Computed values

We ran r2SCAN+U on VMoO2 (Pc) and found that its energy to create one oxygen vacancy on a crystal facet is 5.23 eV. We ran r²SCAN on NaDyW2O8 (I-4) and found that its energy to create one oxygen vacancy on a crystal facet is 4.92 eV. When Gd2MoO6 (#142) (element: O) is calculated with r2SCAN+U, the energy to create one oxygen vacancy on a crystal facet is 3.33 eV. When LiMo2O4 (#74) is calculated with r2SCAN+U, the energy to create one oxygen vacancy on a crystal facet is 2.77 eV. We ran r²SCAN on orthorhombic dysprosium chromite and found that its energy to create one oxygen vacancy on a crystal facet is 4.57 eV. When KCrUO6(NO3) (#14) is calculated with r²SCAN, the energy to create one oxygen vacancy on a crystal facet is 1.19 eV. We ran r²SCAN on NaMgBO3 (#15) and found that its energy to create one oxygen vacancy on a crystal facet is 6.04 eV. We ran r²SCAN on cubic perovskite potassium tantalate and found that its energy to create one oxygen vacancy on a crystal facet is 6.58 eV. We ran r²SCAN on double perovskite Ba2InSbO6 and found that its energy to create one oxygen vacancy on a crystal facet is 1.58 eV. We ran r²SCAN on KZn4Sb3O12 (#146) and found that its energy to create one oxygen vacancy on a crystal facet is 1.44 eV. We ran r2SCAN+U on Al2WO6 (#136) and found that its energy to create one oxygen vacancy on a crystal facet is 2.10 eV. We ran r²SCAN on Sr2PdO3 (Immm) and found that its energy to create one oxygen vacancy on a crystal facet is 3.35 eV.